First-principles data

Task: estimate the HSE06@PBE result for trigonal ordered In0.5Al0.5N (P3m1).
Answer: calculated band gap Eg 1.9 eV
As measured, In0.5Al0.5N (alloy, wurtzite, P63mc) has an optical gap of 2.56 eV (film, sputtered on sapphire, degenerate n-type 10^20-10^21 cm-3, Burstein-Moss shifted).

Q: What does DFT (PBE) give for P substituting for O (site 2 of 3) in NaH2AlCO5 (Imma) (1 in 20)?
A: The total magnetic moment per cell is 1 μB and the largest single-site spin moment (m_max) is 0.692 μB.

Q: What does DFT (PBEsol) give for the (010) face of monoclinic Rh-Cu-Al compound RhCuAl2 (C2/m) (4.3 Å film)?
A: The DOS near EF (about ±0.2 eV) is 0.740 states/eV per atom.

Q: What does DFT (PBE) give for N_O in N-phase NaNbO3 (1 in 18) (remark: doubtful)?
A: The largest single-site spin moment (m_max) is 0.513 μB.